When CdRb2F2Cl2 (I4/mmm) is calculated with r2SCAN+D3(BJ)-ATM, the hole mass (harmonic mean over directions) is 4.101 m_e.

When a two-dimensional (2D) nanosheet of Pb5S2I6 (C2/m) (1L) is calculated with r2SCAN+rVV10, the hole mass (harmonic mean over directions) is 1.758 m_e.

We ran WC on calcium metavanadate (C2/c) (remark: doubtful) and found that its hole mass (harmonic mean over directions) is 3.229 m_e.

When ordered Hf1.5Zr0.5Ni2GaBi (C2) is calculated with DFT (PBEsol), the hole mass (harmonic mean over directions) is 0.575 m_e.

We ran r2SCAN+D3(BJ) on ordered GaSe0.5S0.5 (Pm) and found that its hole mass (harmonic mean over directions) is 0.405 m_e.

When MgSbSe2I (C2/m) is calculated with DFT (PBEsol), the hole mass (harmonic mean over directions) is 0.929 m_e, the shear modulus (Hill average) is 20.96 GPa, the Young's modulus (Hill average) is 52.25 GPa, the Poisson's ratio (Hill average) is 0.246 and the longitudinal speed of sound in a polycrystal is 3.418 km/s.

We ran DFT (LDA) on HfCu2Se3 (P2_1/m) (remark: doubtful) and found that its hole mass (harmonic mean over directions) is 0.609 m_e.

When a two-dimensional (2D) nanosheet of oxovanadium(V) phosphate (P4/nmm) (1L) is calculated with DFT (r2SCAN), the hole mass (harmonic mean over directions) is 1.631 m_e.

We ran DFT (PBEsol) on Ba2Sr4N3H3 (C2/m) (remark: doubtful) and found that its hole mass (harmonic mean over directions) is 1.471 m_e.

When VIn3O4 (Imm2) is calculated with SCAN, the hole mass (harmonic mean over directions) is 0.417 m_e.

When Bi4Sb2SeTe8 (Cm) is calculated with rev-vdW-DF2 (remark: doubtful: the gap is so narrow that the bands may be inverted), the hole mass (harmonic mean over directions) is 0.111 m_e.

We ran mBEEF on ordered Y2Te0.5S0.5Se2 (Cm) and found that its hole mass (harmonic mean over directions) is 0.764 m_e and its energy of mixing from Y2SSe2 and Y2TeSe2 in the C2/m structure is -0.615 meV/atom.